Computed values

With DFT (r2SCAN), we obtain for the Ag_{Pd}[0] defect (site 2 of 5) in AgPd14Mn [P4/mmm] (supercell of 32 atoms) an average outward relaxation of the first-neighbor shell around the defect of 0.015 Å and a greatest distance moved by any host atom of 0.027 Å.
With r2SCAN+D3(BJ), we obtain for Ta3MoS6Se2 [Imm2] a length of lattice vector a of 3.321 Å, a length of lattice vector b of 24.54 Å and a unit cell dimension c of 5.756 Å.
With SevenNet-0 (machine-learned potential), we obtain for Co6BaAs4 [I4/mmm] an elastic stiffness coefficient c44 of 38.56 GPa, a Hill-averaged Poisson ratio of 0.358, a speed of sound (longitudinal, polycrystalline) of 4.480 km/s, a polycrystalline shear wave velocity of 2.105 km/s and a Debye temperature Θ_D from the average sound velocity of 278.8 K.
With PET-OMat-S (machine-learned potential), we obtain for a neutral B interstitial in YNiGe [Pnma] (24-atom cell, from the pure elements) a ΔE_f of 1.10 eV.
With PET-OMat-S (machine-learned potential), we obtain for Pd3Mg2Sb [P-3m1] a G_Hill of 29.01 GPa, an aggregate Young's modulus Y (VRH) of 79.41 GPa, an elastic stiffness coefficient c11 of 158.0 GPa, an elastic stiffness coefficient c12 of 76.94 GPa, an elastic stiffness coefficient c13 of 66.77 GPa and an elastic stiffness coefficient c33 of 171.7 GPa.
Calculations on a neutral Li vacancy (next to 4 Li and 4 Pd) in Li2PdSb [F-43m] (32-atom cell, from the pure elements) with DFT (r2SCAN) yield a ΔE_f of 1.44 eV.
Calculations on Pt4Fe(110) [I4/m] (d_slab = 8.7 Å) with DFT (r2SCAN) yield a work function Φ of 5.19 eV.
Calculations on CrAsS4 [C2/m] with r2SCAN+rVV10 (remark: doubtful) yield an electron effective mass of 0.75 m_0.
With DFT (r2SCAN), we obtain for AlGa3InP4Sb [Pm] an E_mix (ref. In4AlP4Sb and Ga4AlP4Sb, both R3m) of -1.389 meV per atom.
With HISS+SOC, we obtain for the (100) surface of NaAlI4 [I-4] (7.1 Å film) a computed bandgap of 5.35 eV.
With SCAN0, we obtain for the O_{F} defect in RhCuF6 [P-31c] (8.33% O doping) (remark: doubtful: the cells may be in different spin or electronic states, so their differences needn't come from the stated change) a total spin magnetic moment of the cell of 3 μB and a largest on-site spin moment of 0.890 μB.
Calculations on a Re dopant on a Se site (site 1 of 2) in epsilon-InSe (1 of 16 replaced) with rVV10 yield a total spin magnetic moment of the cell of 3 μB and a largest on-site spin moment of 2.210 μB.
Calculations on the (110) surface of Y5CuGa4 [P4/mmm] (7.4 Å film) with PET-MAD-S 1.6 (machine-learned potential) yield a γ_surf of 1.06 J/m².
Calculations on TaMo3 [P4/nmm] with DFT (r2SCAN) yield a N(E) within ~0.4 eV of E_F of 0.442 states/eV per atom.
Calculations on Zn3MgSi2O8 [Imm2] with DFT (PBEsol) yield a computed largest energy gap near the Fermi level of 2.310 eV and a computed gap between the highest occupied and lowest unoccupied levels of 2.310 eV.
Calculations on the (001) surface of Au3Sn2Sb [C2/c] (9.5 Å film) with hybrid DFT (HSE06) (remark: doubtful: it includes the strain energy of another functional's geometry) yield a γ_surf of 0.59 J/m².